HSE06 run on ZrTi2Ni3Si3 (P3m1, trigonal), using the ZrTi2Pt3Si3 cell parameters finished: average nearest-neighbor distance ⟨d_NN⟩ = 2.507 Å, mean distance between the nickel site and the 8 closest atoms = 2.569 Å
r²SCAN run on TaPt2 (Cmcm, orthorhombic), strained +4.5% in shear between [001] and [100] finished: average nearest-neighbor distance ⟨d_NN⟩ = 2.690 Å, smallest first-neighbour distance of platinum = 2.690 Å, maximum first-shell bond length around platinum = 3.189 Å
GGA-PBEsol run on Ba3S2Te (P-3m1, trigonal), using the Pb3S2Te cell parameters finished: average nearest-neighbor distance ⟨d_NN⟩ = 3.005 Å, mean distance between the barium site and the 6 closest atoms = 3.043 Å
r²SCAN run on RhPt2Zn (Cmmm, orthorhombic), -4.5% biaxial strain parallel to (001), zero out-of-plane strain finished: average nearest-neighbor distance ⟨d_NN⟩ = 2.627 Å, smallest first-neighbour distance of zinc = 2.627 Å, maximum first-shell bond length around zinc = 2.742 Å
HSE06 run on Si3Ge2Sn (P3m1, trigonal), uniaxial strain ∥ [0001]: -2.4%, transverse dimensions constant finished: average nearest-neighbor distance ⟨d_NN⟩ = 2.400 Å, smallest first-neighbour distance of silicon = 2.349 Å, maximum first-shell bond length around silicon = 2.552 Å
r²SCAN run on Al2BiSbTe4 (P2/m), on the lattice of Al2BiAsTe4 finished: average nearest-neighbor distance ⟨d_NN⟩ = 2.915 Å, mean distance between the antimony site and the 6 closest atoms = 3.173 Å
r²SCAN run on CaF2-type PtAl2, uniaxial strain ∥ [001]: -3.6%, transverse dimensions constant finished: average nearest-neighbor distance ⟨d_NN⟩ = 2.526 Å, smallest first-neighbour distance of platinum = 2.526 Å, maximum first-shell bond length around platinum = 2.526 Å
r2SCAN+rVV10 run on GeSe (R-3m, rhombohedral), strained +2.4% in shear between [1-100] and [11-20] finished: average nearest-neighbor distance ⟨d_NN⟩ = 2.530 Å, smallest first-neighbour distance of selenium = 2.530 Å, maximum first-shell bond length around selenium = 2.567 Å
r²SCAN run on MnPt8 (I4/mmm), +4.5% shear strain between [100] and [001] finished: average nearest-neighbor distance ⟨d_NN⟩ = 2.713 Å, smallest first-neighbour distance of platinum = 2.705 Å, maximum first-shell bond length around platinum = 2.877 Å
r²SCAN run on RhPt4Al5 (P4/mmm, tetragonal), using the RhNi4Al5 cell parameters finished: average nearest-neighbor distance ⟨d_NN⟩ = 2.495 Å, mean distance between the platinum site and the 8 closest atoms = 2.512 Å
r²SCAN run on TaNbCu3Ru3 (P4mm, tetragonal), using the TaNbCu3Al3 cell parameters finished: average nearest-neighbor distance ⟨d_NN⟩ = 2.666 Å, mean distance between the ruthenium site and the 12 closest atoms = 2.748 Å
r²SCAN run on MnAl2 (P4/mmm), on the lattice of MnGa2 finished: average nearest-neighbor distance ⟨d_NN⟩ = 2.525 Å, mean distance between the aluminum site and the 6 closest atoms = 2.557 Å
GGA-PBEsol run on Sr2Bi3 (Immm, orthorhombic), using the Ba2Bi3 cell parameters finished: average nearest-neighbor distance ⟨d_NN⟩ = 3.393 Å, mean distance between the strontium site and the 8 closest atoms = 3.646 Å
HSE06 run on zinc-blende ZnO, uniaxial strain ∥ [110]: -2.4%, transverse dimensions constant finished: average nearest-neighbor distance ⟨d_NN⟩ = 1.962 Å, smallest first-neighbour distance of oxygen = 1.962 Å, maximum first-shell bond length around oxygen = 1.964 Å
HSE06 run on AlB2N3 (P-4m2, tetragonal), +1.5% biaxial strain parallel to (001), zero out-of-plane strain finished: average nearest-neighbor distance ⟨d_NN⟩ = 1.674 Å, smallest first-neighbour distance of aluminum = 1.823 Å, maximum first-shell bond length around aluminum = 1.832 Å
r²SCAN run on Rh2Cu3 (R-3m, rhombohedral), +1.5% biaxial strain parallel to (0001), zero out-of-plane strain finished: average nearest-neighbor distance ⟨d_NN⟩ = 2.574 Å, smallest first-neighbour distance of rhodium = 2.640 Å, maximum first-shell bond length around rhodium = 2.678 Å